Simulation summary

[GGA-PBEsol] D022 NbPd3, -1.5% biaxial strain in the (110) plane, other dimensions held: frequency of the lowest Γ-point optical mode (negative values denote imaginary frequencies) = 164.5 cm⁻¹
[r2SCAN+D3(BJ)] rhombohedral SrZnAsI (R-3m): frequency of the lowest Γ-point optical mode (negative values denote imaginary frequencies) = 27.93 cm⁻¹
[GGA-PBEsol] rhombohedral Al5PBi2Sb2 (R3m): frequency of the lowest Γ-point optical mode (negative values denote imaginary frequencies) = 27.51 cm⁻¹
[PET-OMat-S (machine-learned potential)] hexagonal MoCo3 (P63/mmc), on the lattice of MoRh3: frequency of the lowest Γ-point optical mode (negative values denote imaginary frequencies) = 16.22 cm⁻¹
[GGA-PBEsol] tetragonal Hf3ScTi4As4 (I4mm): frequency of the lowest Γ-point optical mode (negative values denote imaginary frequencies) = 99.20 cm⁻¹
[SevenNet-0 (machine-learned potential)] rhombohedral SbRhF6 (R-3): frequency of the lowest Γ-point optical mode (negative values denote imaginary frequencies) = 108.9 cm⁻¹
[GGA-PBEsol] rhombohedral NaAlS2 (R3m): frequency of the lowest Γ-point optical mode (negative values denote imaginary frequencies) = 129.9 cm⁻¹, average high-frequency dielectric constant = 5.303, directionally averaged lattice thermal conductivity κL at 300 K = 5.909 W/m-K, phonon thermal conductivity κph in the plane normal to c at 300 K = 7.425 W/m-K, κph ∥ c at 300 K = 2.877 W/m-K, average κL at 300 K (isotopically pure) = 5.931 W/m-K
[r2SCAN+D3(BJ)] LuScCu2O4 (P-3m1): frequency of the lowest Γ-point optical mode (negative values denote imaginary frequencies) = 37.64 cm⁻¹, average high-frequency dielectric constant = 5.194, isotropically averaged refractive index n(λ → ∞) = 2.279, Δn (ne − no) = -0.187
[GGA-PBEsol] triclinic SrCuAgGeS3Se (P1): frequency of the lowest Γ-point optical mode (negative values denote imaginary frequencies) = 35.58 cm⁻¹
[SevenNet-0 (machine-learned potential)] rhombohedral VNbMoP3 (R3), -0.8% biaxial strain in the (0001) plane: frequency of the lowest Γ-point optical mode (negative values denote imaginary frequencies) = 109.3 cm⁻¹
[SevenNet-l3i5 (machine-learned potential)] monoclinic Ca2ZrTiO6 (C2/m): frequency of the lowest Γ-point optical mode (negative values denote imaginary frequencies) = 57.12 cm⁻¹
[HSE06+D3(BJ)] MoWSe4 (P-6m2): frequency of the lowest Γ-point optical mode (negative values denote imaginary frequencies) = 34.38 cm⁻¹
[HSE06+D3(BJ)] monoclinic CoAsO4 (C2/m), at 4 GPa: frequency of the lowest Γ-point optical mode (negative values denote imaginary frequencies) = 253.8 cm⁻¹
[HSE] cubic ScAgPdIn (F-43m): frequency of the lowest Γ-point optical mode (negative values denote imaginary frequencies) = 79.96 cm⁻¹
[LDA] hexagonal Co3Si (P63/mmc): frequency of the lowest Γ-point optical mode (negative values denote imaginary frequencies) = 29.13 cm⁻¹
[BEEF-vdW] cubic Li3Pb (Fm-3m), at 3 GPa: frequency of the lowest Γ-point optical mode (negative values denote imaginary frequencies) = 238.9 cm⁻¹